First-principles data

r2SCAN+rVV10 predicts that a monolayer of NbOF2 isostructural with NbOI2 (uniform polarization reversal at fixed lattice, s is the path length over all atoms) (remark: not checked against measurements) has an energy relative to the starting structure at path length s = 0.12 Å of 0.3 meV per 8-atom cell, an energy relative to the starting structure at path length s = 0.26 Å of -3.9 meV per 8-atom cell, an energy relative to the starting structure at path length s = 0.35 Å of -4.8 meV per 8-atom cell, an energy relative to the starting structure at path length s = 0.49 Å of -5.7 meV per 8-atom cell, an energy relative to the starting structure at path length s = 0.61 Å of 2.4 meV per 8-atom cell and an energy relative to the starting structure at path length s = 0.69 Å of 0.1 meV per 8-atom cell.